Relaxed structures from a DFT study of these cases:
- a Si vacancy with added H near the interface of HfO2 on Si(001)
- a Si vacancy near the interface of HfO2 on Si(001)

They can include metastable forms and reference structures, such as a clean host or a free molecule. Learned potentials proposed many of the starting structures, and made any amorphous part.

A periodic cell (H5Hf39O90Si103, charge -3), relaxed in r2SCAN:
237
Lattice="10.8885 0 0 0 10.8885 0 -0.3885 -0.5417 31.6355" pbc="T T T"
O 1.289 9.326 0.159
O 1.173 4.142 0.268
Si 7.604 8.365 0.403
Si 0.135 10.474 0.415
Si 5.318 10.685 0.439
Si 2.387 3.07 0.568
Si 5.799 4.968 0.744
Si 10.853 5.183 0.672
Si 2.352 8.208 0.723
Si 7.403 3.167 0.761
Si 1.208 1.308 1.692
Si 9.29 9.474 1.703
Si 6.489 1.319 1.852
Si 9.277 4.022 1.933
Si 6.659 6.79 1.917
Si 3.888 9.495 1.903
Si 3.944 4.107 1.951
Si 1.104 6.738 2.005
Si 7.978 -0.026 3.119
Si 2.513 0.015 3.191
Si 10.688 2.593 3.152
Si 5.242 8.115 3.245
Si 10.581 8.147 3.216
Si 5.176 2.645 3.295
Si 2.556 5.438 3.297
Si 8.021 5.466 3.305
Si 1.151 4.007 4.549
Si 1.113 9.521 4.538
Si 6.624 9.514 4.544
Si 9.316 1.299 4.56
Si 6.593 4.057 4.586
Si 3.827 1.313 4.651
Si 3.875 6.8 4.655
Si 9.339 6.802 4.679
Si 5.242 -0.037 5.927
Si 10.652 -0.038 5.938
Si 7.974 2.681 5.916
Si 10.716 5.396 5.933
Si 2.479 8.163 5.932
Si 2.483 2.683 5.97
Si 5.233 5.414 5.965
Si 7.943 8.162 5.955
Si 1.117 1.321 7.313
Si 6.596 1.333 7.297
Si 3.868 4.042 7.323
Si 9.333 4.048 7.283
Si 1.163 6.763 7.315
Si 6.592 6.796 7.313
Si 3.863 9.504 7.287
Si 9.304 9.501 7.328
Si 2.505 -0.029 8.634
Si 7.978 5.429 8.621
Si 5.208 8.142 8.65
Si 7.938 -0.02 8.669
Si 5.236 2.684 8.673
Si 10.658 2.693 8.662
Si 2.521 5.408 8.675
Si 10.663 8.117 8.657
Si 3.842 1.315 10.025
Si 9.274 1.365 10.028
Si 1.146 4.039 10.038
Si 6.616 4.1 9.996
Si 3.889 6.767 10.027
Si 9.31 6.76 10.038
Si 1.145 9.493 10
Si 6.545 9.518 10.035
Si 10.663 -0.011 11.322
Si 2.496 8.106 11.348
Si 5.183 -0.013 11.418
Si 2.523 2.684 11.406
Si 7.936 2.748 11.386
Si 5.259 5.426 11.384
Si 10.686 5.401 11.396
Si 7.895 8.108 11.354
Si 9.274 9.504 12.62
Si 1.124 1.307 12.746
Si 6.455 1.5 12.728
Si 3.955 4.022 12.743
Si 1.207 6.724 12.75
Si 9.347 4.056 12.798
Si 6.589 6.766 12.821
Si 3.831 9.424 12.753
Si 7.882 0.075 13.825
Si 10.628 8.121 13.93
Si 2.42 -0.136 14.076
Si 2.625 5.355 14.1
Si -0.123 2.721 14.165
Si 7.99 5.411 14.176
Si 5.168 8.102 14.192
Si 5.084 2.693 14.307
H 3.296 0.733 14.928
Si 6.425 9.816 15.22
Si 9.207 1.335 15.281
Si 9.406 6.809 15.415
Si 1.061 9.36 15.405
Si 6.602 4.057 15.522
Si 1.463 3.896 15.554
Si 3.905 6.642 15.673
Si 7.98 8.474 16.383
Si 10.306 -0.278 16.503
Si 0.358 5.761 16.641
Si 1.951 7.558 16.629
Si 7.687 2.375 16.748
Si 5.27 0.368 16.897
Si 3.486 2.487 16.859
Si 5.226 5.124 17.126
O 9.11 9.551 17.186
O 6.932 7.729 17.35
O 6.601 1.262 17.373
O 4.302 3.79 17.684
H 8.414 2.937 17.921
O 10.642 0.406 17.986
H 2.091 8.004 18.04
O 4.965 10.071 18.055
O -0.016 5.383 18.183
O 2.614 2.138 18.303
O 5.812 5.734 18.555
Hf 6.002 8.006 19.076
Hf 9.269 10.229 19.267
Hf 1.07 1.382 19.376
O 7.747 8.989 19.457
O 3.93 7.889 19.584
O 1.703 10.279 19.556
Hf 3.697 9.988 19.728
O -0.24 2.824 19.756
O 8.134 0.886 19.878
Hf 10.176 4.841 19.927
O 8.648 6.158 19.871
O 6.017 2.985 20.08
Hf 3.983 3.146 20.091
O 4.35 1.04 20.154
O 10.157 8.74 20.269
O 2.527 4.539 20.446
Hf 6.868 4.948 20.422
O 8.556 3.764 20.612
O 5.506 9.689 20.669
O 10.533 0.372 20.759
Hf 6.317 0.865 20.817
O 6.575 7.108 20.757
O 2.087 1.957 21.048
O 4.853 5.067 21.032
Hf 3.362 6.596 21.124
Hf 8.454 7.831 21.162
Hf 9.275 2.009 21.343
O 0.399 5.255 21.528
Hf 0.871 9.577 21.475
O 1.54 7.636 21.573
O 2.949 10.059 21.678
O 7.615 9.947 21.931
O 7.39 1.941 22.191
O 4.028 2.923 22.214
Hf 1.727 3.773 22.248
O 4.454 7.641 22.325
O 9.174 6.31 22.435
O 6.935 4.934 22.485
O -0.177 2.805 22.555
O 5.313 0.496 22.692
Hf 3.281 0.903 22.672
O 10.158 8.691 22.796
Hf 5.727 9.092 22.769
O 3.056 5.43 22.923
Hf 0.198 6.734 22.989
Hf 5.046 4.522 23.188
O 7.446 7.954 23.24
O 1.024 -0.323 23.316
O 9.253 0.76 23.435
O 2.081 2.215 23.666
Hf 8.648 9.748 23.718
Hf 7.864 5.995 24.017
Hf 0.248 1.462 24.09
Hf 6.842 1.481 24.095
O 0.895 5.026 24.067
O 1.667 7.716 24.34
O 6.009 3.227 24.357
O 3.343 -0.243 24.464
O 5.758 5.978 24.517
O 6.704 10.348 24.475
O 9.973 6.647 24.845
O 4.994 8.577 24.758
Hf 2.646 5.981 24.948
O 3.692 4.228 25.093
O 8.572 4.413 25.233
Hf 1.695 9.585 25.238
O 0.281 2.855 25.541
O 5.176 1.343 25.626
O 8.89 9.611 25.712
O 0.788 0.413 25.816
O 8.027 1.509 25.793
Hf 10.552 4.802 25.775
O 7.687 7.046 25.84
Hf 4.81 10.278 25.884
Hf 5.711 7.247 26.102
Hf 4.404 2.989 26.421
O 3.695 6.826 26.487
O 1.448 5.661 26.558
Hf 9.456 7.771 26.57
O 0.379 8.718 26.71
O 3.083 9.5 26.778
Hf 7.837 3.273 26.876
O 5.975 4.16 26.906
O 6.242 9.179 27.064
Hf 8.034 -0.157 27.324
Hf 0.51 1.823 27.366
O 2.54 2.686 27.362
O 9.816 3.384 27.369
O 9.928 5.993 27.522
O 9.847 0.494 27.864
O 4.532 0.311 27.953
O 7.137 1.68 28.054
Hf 2.399 6.677 28.133
O 6.149 6.71 28.119
O 8.941 8.895 28.217
O 1.462 0.221 28.565
O 3.72 5.267 28.67
Hf -0.047 9.72 28.709
O 4.769 2.931 28.792
O 7.86 4.311 28.758
Hf 3.144 9.934 28.809
Hf 5.89 4.868 28.907
Hf 10.141 4.631 29.038
O 1.648 8.463 28.994
O 0.565 2.976 29.102
O 6.952 -0.48 29.204
Hf 2.538 3.613 29.181
O 1.25 5.371 29.191
O 4.337 8.366 29.195
Hf 6.331 8.454 29.202
Hf 5.67 1.145 29.308
O 7.461 7.341 30.502
O 10.215 10.248 30.518
O 4.406 -0.087 30.619
O 2.78 2.43 30.767
O 5.367 4.859 30.809
H 7.198 2.29 30.9
O 9.791 5.129 30.915
H 2.618 6.987 31.2
O 6.037 8.987 31.56

A periodic cell (H5Hf39O90Si103, charge -3), relaxed in r2SCAN:
237
Lattice="10.8885 0 0 0 10.8885 0 -0.3885 -0.5417 31.6355" pbc="T T T"
O 1.316 9.338 0.145
O 1.187 4.142 0.246
Si 7.617 8.366 0.376
Si 0.152 10.475 0.402
Si 5.33 10.69 0.421
Si 2.4 3.068 0.539
Si 7.424 3.166 0.728
Si 5.817 4.965 0.721
Si 10.865 5.179 0.653
Si 2.377 8.212 0.695
Si 1.227 1.307 1.678
Si 9.309 9.468 1.68
Si 6.515 1.316 1.823
Si 9.296 4.01 1.915
Si 3.964 4.103 1.922
Si 6.685 6.783 1.894
Si 3.913 9.491 1.885
Si 1.128 6.736 1.974
Si 8.006 -0.026 3.099
Si 10.715 2.592 3.142
Si 2.541 0.009 3.179
Si 5.271 8.11 3.229
Si 10.608 8.142 3.194
Si 5.202 2.642 3.262
Si 2.579 5.436 3.273
Si 8.045 5.459 3.288
Si 9.35 1.289 4.546
Si 1.186 4.003 4.534
Si 1.146 9.508 4.522
Si 6.66 9.507 4.524
Si 3.878 1.301 4.627
Si 6.613 4.045 4.558
Si 3.906 6.788 4.635
Si 9.374 6.791 4.657
Si 5.287 -0.046 5.92
Si 10.692 -0.046 5.931
Si 7.997 2.677 5.904
Si 10.756 5.389 5.931
Si 2.514 8.157 5.928
Si 7.982 8.153 5.946
Si 2.527 2.682 5.956
Si 5.261 5.396 5.951
Si 1.158 1.324 7.293
Si 6.637 1.322 7.301
Si 3.897 4.042 7.326
Si 9.361 4.036 7.26
Si 1.202 6.759 7.322
Si 6.627 6.777 7.292
Si 3.903 9.504 7.276
Si 9.343 9.493 7.322
Si 2.554 -0.021 8.634
Si 10.707 2.696 8.642
Si 8.01 5.413 8.618
Si 5.245 8.12 8.638
Si 7.989 -0.036 8.689
Si 5.277 2.675 8.679
Si 2.55 5.404 8.711
Si 10.707 8.118 8.674
Si 3.889 1.312 10.037
Si 9.373 1.346 10.023
Si 6.679 4.06 9.996
Si 9.351 6.74 10.038
Si 1.225 9.485 10.004
Si 6.58 9.478 10.024
Si 1.175 4.013 10.061
Si 3.957 6.75 10.054
Si -0.117 -0.01 11.349
Si 5.278 0.004 11.413
Si 2.598 2.722 11.435
Si 7.985 2.679 11.383
Si 5.293 5.351 11.401
Si 10.712 5.388 11.428
Si 2.579 8.131 11.382
Si 7.932 8.079 11.365
Si 9.309 9.53 12.586
Si 6.384 1.621 12.725
Si 1.251 6.748 12.745
Si 1.224 1.334 12.793
Si 4.116 3.894 12.814
Si 9.333 4.037 12.814
Si 6.631 6.692 12.812
Si 3.905 9.491 12.79
Si 7.888 0.149 13.739
Si 10.651 8.142 13.935
Si 2.73 5.36 14.051
Si 5.227 8.062 14.141
Si 2.525 -0.061 14.208
Si -0.113 2.717 14.181
Si 7.923 5.295 14.263
H 4.89 1.743 14.632
Si 6.701 9.598 15.116
Si 9.19 1.338 15.28
Si 9.459 6.724 15.374
Si 1.085 9.399 15.4
Si 6.399 3.957 15.512
Si 1.378 4.091 15.509
Si 3.944 6.681 15.649
Si 3.928 1.197 15.659
Si 8.137 8.333 16.388
Si 10.305 -0.272 16.513
Si 1.994 7.612 16.623
Si 7.59 2.33 16.731
Si 0.356 5.862 16.677
Si 5.568 -0.072 16.77
Si 2.997 2.994 16.907
Si 5.244 5.188 17.125
O 9.175 9.492 17.2
O 6.627 1.073 17.347
O 7.019 7.668 17.334
O 4.092 4.016 17.722
O 10.593 0.435 17.999
H 8.309 2.803 17.951
H 2.147 8.064 18.031
O 5.065 9.825 18.023
O -0.013 5.432 18.209
O 2.384 2.371 18.325
O 5.766 5.796 18.602
Hf 5.99 7.99 18.999
Hf 9.216 10.243 19.268
Hf 0.988 1.404 19.413
O 7.712 8.995 19.428
O 1.685 10.314 19.538
O 3.911 7.902 19.6
Hf 3.691 10.001 19.695
O 10.577 2.854 19.78
O 8.074 0.902 19.895
O 4.31 1.083 19.922
Hf 10.115 4.879 19.929
O 8.583 6.184 19.862
O 5.952 3.033 20.052
Hf 3.907 3.198 20.085
O 10.117 8.772 20.286
Hf 6.819 4.998 20.424
O 2.469 4.588 20.468
O 8.492 3.796 20.616
O 5.475 9.778 20.669
O 10.484 0.397 20.767
Hf 6.229 0.959 20.759
O 6.52 7.172 20.783
O 4.804 5.096 21.045
O 2.062 1.983 21.051
Hf 3.336 6.638 21.125
Hf 8.387 7.876 21.171
Hf 9.211 2.038 21.344
O 0.334 5.288 21.531
Hf 0.851 9.606 21.456
O 1.507 7.666 21.573
O 2.94 10.097 21.635
O 7.63 9.899 21.906
O 7.323 1.974 22.179
O 4.005 2.925 22.195
Hf 1.67 3.816 22.251
O 4.402 7.689 22.344
O 9.132 6.36 22.431
O 6.889 4.955 22.492
O -0.229 2.838 22.552
O 5.249 0.537 22.65
Hf 3.208 0.914 22.703
Hf 5.704 9.126 22.732
O 10.169 8.743 22.838
O 3.021 5.452 22.928
Hf 0.157 6.775 22.985
Hf 4.997 4.538 23.186
O 1.046 -0.244 23.269
O 7.41 7.974 23.275
O 9.209 0.788 23.419
O 2.038 2.272 23.672
Hf 8.62 9.769 23.717
Hf 7.823 6.019 24.011
Hf 0.205 1.498 24.074
Hf 6.791 1.504 24.079
O 0.858 5.06 24.06
O 1.637 7.749 24.34
O 5.949 3.246 24.378
O 6.661 10.376 24.424
O 3.306 -0.22 24.475
O 5.715 5.998 24.513
O 9.938 6.674 24.845
O 4.964 8.604 24.757
Hf 2.614 6.011 24.941
O 3.651 4.256 25.088
O 8.545 4.428 25.221
Hf 1.66 9.606 25.241
O 0.249 2.88 25.534
O 5.144 1.349 25.619
O 8.836 9.625 25.715
O 0.731 0.426 25.792
O 7.985 1.525 25.778
Hf 10.52 4.827 25.767
O 7.652 7.042 25.854
Hf 4.779 10.289 25.885
Hf 5.677 7.268 26.089
Hf 4.389 3.014 26.394
O 3.665 6.847 26.486
O 1.417 5.684 26.552
Hf 9.412 7.787 26.569
O 0.34 8.742 26.707
O 3.047 9.515 26.774
Hf 7.811 3.29 26.86
O 5.954 4.186 26.894
O 6.222 9.207 27.057
Hf 8.004 -0.133 27.323
O 2.518 2.702 27.34
Hf 0.484 1.841 27.351
O 9.788 3.399 27.361
O 9.9 6.011 27.518
O 9.82 0.514 27.859
O 4.502 0.324 27.951
O 7.107 1.703 28.045
Hf 2.368 6.689 28.127
O 6.118 6.734 28.111
O 8.908 8.914 28.219
O 1.438 0.237 28.545
O 7.838 4.331 28.746
O 3.694 5.285 28.667
Hf -0.07 9.737 28.688
O 4.743 2.952 28.77
Hf 3.119 9.947 28.808
Hf 5.869 4.891 28.887
Hf 10.115 4.644 29.026
O 1.626 8.477 28.985
O 0.544 2.988 29.088
O 6.928 -0.453 29.2
Hf 2.519 3.623 29.159
O 1.223 5.381 29.183
O 4.326 8.395 29.194
Hf 6.322 8.476 29.191
Hf 5.639 1.168 29.297
O 7.467 7.348 30.475
O 10.217 10.252 30.512
O 4.397 -0.075 30.618
O 2.779 2.423 30.735
O 5.363 4.871 30.795
H 7.236 2.292 30.873
O 9.781 5.127 30.911
H 2.64 6.997 31.168
O 6.045 8.988 31.538

A periodic cell (H5Hf39O90Si103, charge -2, net moment 1 μB), relaxed in r2SCAN:
237
Lattice="10.8885 0 0 0 10.8885 0 -0.3885 -0.5417 31.6355" pbc="T T T"
O 1.331 9.336 0.152
O 1.184 4.136 0.271
Si 7.638 8.378 0.381
Si 0.162 10.469 0.39
Si 5.369 10.714 0.431
Si 2.402 3.065 0.54
Si 10.864 5.181 0.647
Si 7.444 3.17 0.739
Si 5.83 4.968 0.717
Si 2.396 8.211 0.69
Si 1.233 1.304 1.677
Si 9.327 9.47 1.692
Si 6.538 1.33 1.854
Si 9.301 4.02 1.929
Si 3.972 4.101 1.922
Si 6.694 6.789 1.895
Si 3.93 9.499 1.878
Si 1.138 6.738 1.968
Si 8.015 -0.031 3.12
Si 2.547 0.007 3.18
Si 10.723 2.593 3.15
Si 5.28 8.117 3.233
Si 10.626 8.143 3.204
Si 5.211 2.653 3.284
Si 2.583 5.432 3.275
Si 8.044 5.463 3.302
Si 1.188 4.006 4.54
Si 1.151 9.514 4.528
Si 6.664 9.505 4.539
Si 3.868 1.314 4.634
Si 9.353 1.293 4.553
Si 6.62 4.051 4.581
Si 3.908 6.795 4.63
Si 9.378 6.797 4.662
Si 5.289 -0.042 5.925
Si 10.694 -0.05 5.942
Si 7.996 2.676 5.917
Si 10.751 5.39 5.939
Si 2.513 8.159 5.93
Si 2.515 2.684 5.972
Si 5.26 5.4 5.964
Si 7.983 8.155 5.964
Si 1.149 1.322 7.314
Si 6.638 1.318 7.313
Si 3.892 4.043 7.337
Si 9.357 4.04 7.277
Si 1.195 6.765 7.322
Si 6.626 6.773 7.303
Si 3.904 9.504 7.274
Si 9.344 9.495 7.341
Si 2.547 -0.032 8.639
Si 8.004 5.404 8.638
Si 5.251 8.139 8.633
Si 7.985 -0.038 8.714
Si 5.27 2.674 8.684
Si 10.678 2.685 8.671
Si 2.541 5.411 8.711
Si 10.703 8.117 8.689
Si 3.889 1.3 10.036
Si 6.657 4.057 10.014
Si 9.343 6.738 10.049
Si 3.923 6.806 10.028
Si 1.204 9.498 10.014
Si 6.587 9.467 10.043
Si 9.329 1.355 10.076
Si 1.145 4.03 10.051
Si 5.306 5.445 11.345
Si 5.235 -0.055 11.418
Si -0.126 -0.003 11.375
Si 2.525 2.67 11.393
Si 10.682 5.377 11.446
Si 2.553 8.148 11.397
Si 7.938 8.071 11.395
Si 7.927 2.687 11.453
Si 3.901 4.107 12.635
Si 9.352 9.49 12.608
Si 1.222 6.752 12.739
Si 1.23 1.308 12.839
Si 6.433 1.417 12.775
Si 6.633 6.688 12.85
Si 3.875 9.482 12.825
Si 9.314 4.031 12.851
H 4.823 3.296 13.471
Si 7.957 0.045 13.807
Si 10.686 8.142 13.978
Si 2.655 5.415 14.112
Si -0.116 2.709 14.191
Si 5.224 8.063 14.157
Si 2.633 0.021 14.277
Si 7.911 5.27 14.311
Si 6.705 9.561 15.166
Si 9.217 1.32 15.304
Si 9.474 6.711 15.385
Si 1.148 9.427 15.404
Si 4.204 1.389 15.46
Si 1.373 4.049 15.54
Si 6.42 3.895 15.576
Si 3.956 6.688 15.673
Si 8.156 8.307 16.418
Si 10.34 10.596 16.521
Si 1.999 7.617 16.636
Si 0.367 5.85 16.686
Si 5.577 -0.019 16.751
Si 7.644 2.303 16.787
Si 3.059 2.922 16.873
Si 5.24 5.164 17.145
O 9.206 9.473 17.198
O 6.704 1.035 17.395
O 7.037 7.641 17.36
O 4.086 4.006 17.719
O 10.608 0.431 17.997
H 8.404 2.776 17.977
O 5.046 9.86 17.991
H 2.143 8.038 18.052
O 0.005 5.438 18.218
O 2.431 2.306 18.293
O 5.76 5.79 18.601
Hf 5.994 8.006 19.012
Hf 9.235 10.242 19.267
Hf 1.009 1.401 19.403
O 7.724 9.003 19.425
O 1.69 10.304 19.528
O 3.915 7.902 19.586
Hf 3.695 10.006 19.671
O 10.598 2.852 19.772
O 8.101 0.901 19.896
O 4.326 1.077 19.945
Hf 10.126 4.873 19.933
O 8.593 6.181 19.855
O 5.97 3.029 20.032
Hf 3.927 3.189 20.077
O 10.131 8.764 20.274
Hf 6.83 4.991 20.418
O 2.482 4.574 20.458
O 8.506 3.791 20.613
O 5.484 9.758 20.642
O 10.503 0.392 20.763
Hf 6.251 0.939 20.751
O 6.531 7.172 20.776
O 2.079 1.978 21.041
O 4.816 5.088 21.039
Hf 3.342 6.628 21.111
Hf 8.406 7.869 21.161
Hf 9.225 2.033 21.34
Hf 0.863 9.595 21.447
O 0.35 5.279 21.528
O 1.516 7.656 21.568
O 2.947 10.093 21.623
O 7.625 9.904 21.902
O 7.331 1.971 22.166
O 4.026 2.913 22.191
Hf 1.683 3.803 22.242
O 4.408 7.679 22.329
O 9.14 6.346 22.42
O -0.212 2.828 22.549
O 6.899 4.952 22.481
O 5.268 0.518 22.64
Hf 3.23 0.907 22.683
Hf 5.709 9.111 22.718
O 10.162 8.728 22.818
O 3.032 5.441 22.918
Hf 0.163 6.766 22.977
Hf 5.011 4.526 23.177
O 1.043 -0.277 23.276
O 7.419 7.969 23.265
O 9.216 0.783 23.409
O 2.05 2.251 23.661
Hf 8.625 9.762 23.705
Hf 7.827 6.014 23.999
Hf 0.218 1.482 24.065
Hf 6.8 1.499 24.062
O 0.865 5.048 24.051
O 1.64 7.733 24.336
O 5.986 3.25 24.374
O 6.665 10.369 24.434
O 3.315 -0.238 24.459
O 5.715 5.991 24.504
O 4.971 8.589 24.743
O 9.941 6.663 24.835
Hf 2.621 5.993 24.925
O 3.657 4.236 25.076
O 8.547 4.421 25.205
Hf 1.671 9.597 25.22
O 0.251 2.863 25.526
O 5.138 1.351 25.588
Hf 10.518 4.809 25.749
O 8.855 9.616 25.703
O 0.744 0.413 25.791
O 7.992 1.517 25.767
O 7.651 7.03 25.849
Hf 4.802 10.284 25.856
Hf 5.674 7.256 26.079
Hf 4.38 2.999 26.39
O 1.415 5.653 26.535
O 3.661 6.828 26.482
Hf 9.414 7.775 26.555
O 0.35 8.722 26.712
Hf 7.8 3.289 26.834
O 3.068 9.495 26.758
O 5.939 4.184 26.889
O 6.235 9.204 27.044
Hf 8.009 -0.131 27.3
Hf 0.482 1.829 27.343
O 2.51 2.694 27.337
O 9.777 3.382 27.348
O 9.903 5.996 27.506
O 4.506 0.331 27.928
O 9.826 0.495 27.853
O 7.11 1.708 28.026
Hf 2.329 6.659 28.098
O 6.109 6.734 28.109
O 8.904 8.896 28.211
O 1.442 0.221 28.542
O 7.83 4.333 28.733
O 3.675 5.288 28.676
Hf -0.064 9.719 28.67
O 4.734 2.953 28.77
Hf 3.13 9.929 28.762
Hf 5.858 4.889 28.873
Hf 10.091 4.625 29.01
O 1.65 8.456 28.976
O 0.532 2.973 29.085
O 6.946 -0.442 29.185
Hf 2.507 3.616 29.151
O 1.203 5.363 29.178
Hf 6.374 8.482 29.167
Hf 5.64 1.167 29.273
O 4.396 8.466 29.253
O 7.49 7.358 30.488
O 10.221 10.23 30.506
O 4.454 -0.009 30.658
O 2.772 2.428 30.738
O 5.373 4.862 30.795
H 7.264 2.286 30.894
O 9.773 5.109 30.908
H 2.659 6.989 31.17
O 6.094 9.021 31.583

A periodic cell (H5Hf39O90Si103, charge -2, net moment 1 μB), relaxed in r2SCAN:
237
Lattice="10.8885 0 0 0 10.8885 0 -0.3885 -0.5417 31.6355" pbc="T T T"
O 1.279 9.257 0.153
O 1.172 4.068 0.266
Si 7.611 8.312 0.403
Si 0.149 10.428 0.405
Si 5.32 10.635 0.427
Si 2.404 3.016 0.55
Si 5.803 4.912 0.747
Si 10.866 5.124 0.665
Si 2.353 8.149 0.71
Si 7.406 3.11 0.756
Si 1.226 1.25 1.69
Si 9.298 9.423 1.694
Si 6.497 1.257 1.844
Si 9.281 3.964 1.923
Si 6.667 6.73 1.919
Si 3.889 9.436 1.89
Si 3.949 4.044 1.956
Si 1.114 6.675 2.002
Si 10.693 2.532 3.147
Si 7.979 10.799 3.12
Si 2.518 -0.055 3.194
Si 5.239 8.054 3.242
Si 10.583 8.081 3.213
Si 5.183 2.572 3.296
Si 2.555 5.372 3.304
Si 8.023 5.398 3.308
Si 1.116 9.448 4.541
Si 6.624 9.445 4.545
Si 9.32 1.238 4.558
Si 1.148 3.939 4.554
Si 6.596 3.982 4.589
Si 3.841 1.231 4.655
Si 3.877 6.735 4.657
Si 9.343 6.734 4.682
Si 7.972 2.608 5.934
Si 2.475 8.09 5.949
Si 10.653 10.782 5.939
Si 2.49 2.612 5.966
Si 5.227 5.335 5.968
Si 10.71 5.322 5.955
Si 7.935 8.088 5.963
Si 5.242 10.759 5.954
Si 1.125 1.256 7.305
Si 6.585 1.26 7.313
Si 3.855 3.974 7.336
Si 9.327 3.972 7.313
Si 1.156 6.693 7.337
Si 6.581 6.711 7.317
Si 3.866 9.401 7.326
Si 9.296 9.434 7.326
Si 2.51 -0.091 8.643
Si 7.927 -0.104 8.684
Si 5.223 2.62 8.693
Si 10.683 2.616 8.678
Si 2.504 5.324 8.718
Si 7.951 5.351 8.653
Si 5.19 7.998 8.704
Si 10.649 8.054 8.669
Si 3.843 1.248 10.048
Si 9.296 1.285 10.014
Si 6.6 4.007 10.041
Si 9.298 6.689 10.049
Si 1.156 9.423 9.991
Si 6.525 9.409 10.03
Si 1.143 3.96 10.102
Si 3.877 6.606 10.135
Si 10.663 -0.096 11.32
Si 5.229 -0.064 11.4
Si 7.938 2.631 11.373
Si 10.654 5.341 11.438
Si 7.864 8.013 11.37
Si 2.488 8.055 11.362
Si 2.523 2.592 11.483
Si 5.213 5.191 11.559
Si 9.253 9.439 12.597
Si 6.373 1.532 12.702
Si 3.816 9.424 12.723
Si 1.061 1.265 12.765
Si 9.257 4.011 12.812
Si 1.164 6.715 12.765
Si 6.518 6.69 12.842
Si 3.882 3.765 13.058
Si 7.872 0.099 13.688
Si 10.542 8.066 13.973
Si 2.352 -0.197 14.062
Si 10.702 2.722 14.174
Si 7.846 5.323 14.239
Si 2.588 5.391 14.159
Si 5.132 8.105 14.159
H 3.149 0.653 15.007
Si 4.673 2.601 15.124
Si 6.495 9.781 15.078
Si 9.122 1.345 15.232
Si 0.969 9.365 15.402
Si 9.235 6.807 15.475
Si 1.186 4.148 15.567
Si 3.86 6.757 15.701
Si 6.463 4.071 15.761
Si 5.361 0.5 16.423
Si 7.908 8.539 16.403
Si 10.24 -0.222 16.481
Si 0.181 5.931 16.718
Si 1.875 7.632 16.674
Si 7.681 2.373 16.797
Si 3.033 3.271 16.872
O 9.066 9.594 17.174
O 6.565 1.236 17.324
Si 5.171 5.361 17.263
O 6.731 7.994 17.358
O 4.332 -0.196 17.496
O 10.592 0.48 17.945
O 3.976 4.302 17.894
H 8.469 2.802 17.98
H 2.024 8.074 18.084
O 2.492 2.356 18.161
O -0.053 5.473 18.259
O 5.871 5.889 18.665
Hf 6.083 8.027 19.228
Hf 1.059 1.482 19.322
Hf 9.316 10.247 19.268
Hf 3.728 10.172 19.395
O 1.701 10.396 19.421
O 3.977 8.026 19.524
O 7.913 8.887 19.471
O 10.603 2.875 19.731
O 8.147 0.882 19.88
O 8.608 6.181 19.897
O 4.307 1.19 20.034
O 6.022 3.086 20.009
Hf 10.147 4.881 19.99
Hf 3.971 3.284 20.096
O 5.655 9.93 20.086
O 10.26 8.777 20.269
O 2.538 4.671 20.487
Hf 6.903 5.009 20.496
O 10.573 0.424 20.725
Hf 6.27 1.003 20.69
O 8.547 3.784 20.672
O 2.099 2.089 20.973
O 6.623 7.204 20.958
O 4.878 5.154 21.067
Hf 3.381 6.714 21.102
Hf 8.541 7.904 21.235
Hf 9.281 2.013 21.355
Hf 0.969 9.641 21.38
O 3.007 10.146 21.453
O 0.41 5.306 21.553
O 1.582 7.684 21.569
O 7.635 9.837 21.928
O 7.375 1.941 22.179
O 4.088 2.949 22.191
Hf 1.749 3.843 22.259
O 4.429 7.828 22.285
O 5.328 0.41 22.54
O -0.149 2.851 22.53
O 6.959 4.913 22.541
O 9.206 6.326 22.453
Hf 3.297 0.881 22.593
O 10.197 8.732 22.804
O 3.109 5.532 22.924
Hf 5.802 9.093 22.872
Hf 0.236 6.783 23.001
O 1.148 -0.254 23.212
Hf 5.043 4.558 23.202
O 9.316 0.779 23.369
O 7.527 7.976 23.396
O 2.134 2.242 23.613
Hf 8.7 9.781 23.734
Hf 0.311 1.5 24.039
Hf 7.905 5.998 24.047
Hf 6.837 1.512 24.088
O 0.948 5.061 24.067
O 1.699 7.751 24.332
O 3.426 -0.283 24.393
O 5.96 3.233 24.412
O 5.793 6.001 24.525
O 6.719 10.396 24.457
O 5.082 8.565 24.773
O 10.019 6.66 24.856
Hf 2.687 6.032 24.959
O 3.702 4.269 25.063
O 8.628 4.407 25.236
Hf 1.745 9.61 25.211
O 0.343 2.872 25.513
O 5.182 1.326 25.614
O 8.047 1.529 25.749
O 8.889 9.598 25.716
O 0.815 0.423 25.753
Hf -0.28 4.812 25.776
O 7.741 6.975 25.92
Hf 4.842 10.272 25.895
Hf 5.776 7.229 26.144
Hf 4.469 3.024 26.356
O 3.746 6.854 26.5
O 1.499 5.689 26.569
Hf 9.507 7.764 26.583
O 0.41 8.754 26.685
O 3.106 9.526 26.75
Hf 7.896 3.269 26.876
O 6.032 4.169 26.91
O 6.278 9.162 27.073
Hf 8.077 -0.177 27.34
Hf 0.567 1.827 27.331
O 2.61 2.682 27.324
O 9.878 3.383 27.356
O 9.992 5.992 27.536
O 9.894 0.501 27.834
O 4.589 0.273 27.956
O 7.181 1.653 28.037
Hf 2.476 6.676 28.161
O 6.184 6.693 28.153
O 8.993 8.904 28.22
O 1.51 0.227 28.533
O 3.788 5.24 28.648
Hf -0.002 9.729 28.691
O 4.827 2.906 28.794
O 7.913 4.281 28.762
Hf 3.175 9.935 28.808
Hf 5.947 4.841 28.924
Hf 10.219 4.618 29.035
O 1.677 8.468 28.983
O 0.636 2.961 29.072
Hf 2.614 3.585 29.158
O 1.325 5.351 29.203
O 4.328 8.318 29.158
Hf 6.333 8.437 29.224
O 6.994 10.383 29.218
Hf 5.721 1.127 29.304
O 7.472 7.299 30.5
O 10.26 10.242 30.51
O 4.423 -0.137 30.601
O 2.81 2.398 30.756
O 5.375 4.816 30.817
H 7.21 2.236 30.894
O 9.826 5.092 30.908
H 2.62 6.931 31.187
O 6.033 8.928 31.548
